First-principles data

Formula & Space group & System & Method & Electron-phonon resistivity at 300 K [μΩ-cm] & lab value \\
\hline
orthorhombic LaYPtZn & Amm2 & - & r2SCAN & 62.8 & - \\
BaNiGa2 & R-3m & - & PBEsol & 35.3 & - \\
tetragonal HfTiMoNi & P4mm & on the lattice of HfTiMoPd & PBEsol & 29.3 & - \\
HfNbMo6 & P4/mmm & - & r2SCAN & 6.5 & - \\
orthorhombic AlCu & Cmcm & - & r2SCAN & 5.3 & AlCu (body-centered orthorhombic): resistivity = 11.4 μΩ cm \\
orthorhombic W2RuPt & Pmmm & - & PBEsol & 12.0 & - \\
beta″-MgAl3 & - & - & r2SCAN & 3.9 & - \\
hexagonal Ti4AuSiC2 & P-6m2 & - & r2SCAN & 43.3 & - \\
cubic HfTaAl4 & F-43m & on the lattice of HfZrAl4 & r2SCAN & 25.8 & - \\
tetragonal SrNiAlGe2 & I4mm & - & r2SCAN & 17.8 & - \\
trigonal Y3SbTe2 & P-3m1 & on the lattice of In3SbTe2 & r2SCAN & 34.5 & - \\
tetragonal MoRuNi2 & I4/mmm & - & PBEsol & 36.1 & - \\
rhombohedral Sc4Ir2Au & R-3m & - & PBEsol & 17.7 & - \\
tetragonal ScZrAu6 & P4/mmm & on the lattice of ScZrRh6 & PBEsol & 41.3 & - \\
tetragonal SrCoSi6 & P4/mmm & - & PBEsol & 27.7 & - \\
rhombohedral Ta2CoAl3 & R-3m & at 7.5 GPa & PBEsol & 31.7 & - \\
orthorhombic YLaSi2 & Pmc21 & on the lattice of CaLaSi2 & PBEsol & 49.0 & - \\
orthorhombic TiZnAl & Immm & - & PBEsol & 29.8 & - \\
Ti4PtZn & P4/mmm & - & r2SCAN & 34.6 & - \\
BaZnAuGa2 & Imm2 & - & PBEsol & 29.8 & - \\
tetragonal Ti2CuB2 & P4/mbm & - & PBEsol & 41.0 & - \\
WMoCo2 & Cmmm & - & r2SCAN & 7.0 & - \\
tetragonal HfGa2Al & I4/mmm & - & r2SCAN & 12.6 & - \\
monoclinic CuAl3 & C2/m & - & r2SCAN & 4.6 & - \\